DFT results

[optB88-vdW] (010) Co5 Cr1 surface in Cm, no. 8, 4.9 Å thick (remark: doubtful: it includes the strain energy of another functional's geometry): γ_surf = 3.1 J m-2
[r2SCAN+rVV10] Sc3RhCo2Ge3 in Amm2, (010) surface, 5.5 Å film (remark: doubtful: the cells may be in different spin or electronic states, so their differences needn't come from the stated change): γ_surf = 2.2 J m-2
[HISS] YLF (LiYF4) in I4_1/a, no. 88, (001) facet, 5.3 Å thick (remark: doubtful: it includes the strain energy of another functional's geometry): γ_surf = 0.7 J m-2
[DFT-HSE06] (10-10) La1 N2 V1 surface in P3_121, no. 152, 6.4 Å thick (remark: doubtful: it includes the strain energy of another functional's geometry): γ_surf = 1.2 J m-2
[DFT (LDA)] (110) ordered Rb0.5K0.5Br0.5I0.5 surface in P4/mmm, no. 123, 10.4 Å thick (remark: doubtful: it includes the strain energy of another functional's geometry): γ_surf = 0.2 J m-2
[DFT-HSE06] (110) Sc4 Y1 surface in I4/m, no. 87, 20.7 Å thick (remark: doubtful: it includes the strain energy of another functional's geometry): γ_surf = 1.3 J m-2
[N12] (10-10) Ag1 Cl3 Mg1 surface in P-31m, no. 162, 22.7 Å thick (remark: doubtful: it includes the strain energy of another functional's geometry): γ_surf = 0.1 J m-2
[BEEF-vdW] (100) Br3 Cl1 Cs2 Hg1 surface in Immm, no. 71, 13.6 Å thick (remark: doubtful: it includes the strain energy of another functional's geometry): γ_surf = 0.2 J m-2
[DFT (LDA)] (110) Cu3 Ru1 Y4 surface in P4/mmm, no. 123, 7.2 Å thick (remark: doubtful: it includes the strain energy of another functional's geometry): γ_surf = 1.6 J m-2
[DFT-r2SCAN] (010) Ge1 La3 Pd3 surface in Imm2, no. 44, 8.6 Å thick: γ_surf = 1.1 J m-2
[DFT-PBEsol] (110) Fe2 Pd1 Pt1 surface in P4/mmm, no. 123, 9.5 Å thick: γ_surf = 2.4 J m-2
[PET-OMat-S (machine-learned potential)] (11-20) Cr1 Rb1 Se2 surface in R3m, no. 160, 5.7 Å thick: γ_surf = 0.3 J m-2
[DFT-PBEsol] BaMoFeP2 in I-4m2, (100) surface, 5.8 Å film: γ_surf = 1.6 J m-2
[HSEsol] (001) Cu1 S4 Se4 Zr4 surface in F-43m, no. 216, 15.6 Å thick (remark: doubtful: it includes the strain energy of another functional's geometry): γ_surf = 0.5 J m-2
[GAM] (10-10) In2 Mg7 surface in P-31m, no. 162, 9.5 Å thick: γ_surf = 0.9 J m-2
[DFT-PBEsol] (11-20) P1 S2 Y3 surface in P-3m1, no. 164, 5.8 Å thick: γ_surf = 1.4 J m-2